DFT results

Crystal  Space group  System  Method  Workfunction [eV]
SrIr2In2  P4/nmm  (100) surface, 9.0 Å film  TASK  3.6
CuPt<sub>2</sub>SrSi<sub>2</sub>  -  (10-10)-oriented slab, roughly 11 angstroms thick, using the ordered phase's crystallographic axes, outermost platinum atoms replaced by nickel  DFT-PBEsol  4.4
La<sub>2</sub>SbSe (11-20) surface  R-3m  t<sub>film</sub> = 6.6 Å  DFT-r2SCAN  3.1
GaY<sub>2</sub>Si<sub>2</sub>  -  (100)-oriented slab, roughly 8 angstroms thick, using the ordered phase's crystallographic axes, outermost yttrium atoms replaced by lutetium  DFT-r2SCAN  3.9